Computed values

optB88-vdW//rev-vdW-DF2 gives RuH(PF$_3$)$_2$* → RuH(PF$_3$)* + PF$_3$* on Ru(0001) (remark: the same calculation in rev-vdW-DF2 missed its lab check; a bond is so stretched that an adsorbate may be little more than its pieces; a ligand is bound by another atom than usual; the top lies below the separated reactants or products) an activation barrier from the adsorbed reactant of -0.01 eV.